First-principles data

crystal & case & functional & remark & reaction energy of filling the O vacancy (negative if favourable) (from ½N2, charge 0 when empty and -1 when filled, Fermi level at the conduction band minimum) [eV] & reaction energy of filling the O vacancy (negative if favourable) (from ½N2, charge +2 when empty and -1 when filled, Fermi level at the conduction band minimum) [eV] \\
\hline
O-site N dopant in a-InGaZnO4 (270 K/ps quench) & at an O site originally bonded to Zn at 1.89 Å, Zn at 1.95 Å, Zn at 2.10 Å, In at 2.17 Å & HISS & a learned potential made the glass; not checked against measurements, and a related check on crystals missed; one site in one model & -0.44 & -1.53 \\